Formula; Functional; Remark; Reaction energy for separately adsorbed reactants and products [eV]
the reaction CH3CCHCCH2* → CH2CCH* + CH3C* on Al/Cu-terminated θ-CuAl2(101); RPBE//rev-vdW-DF2; not checked against measurements; 0.74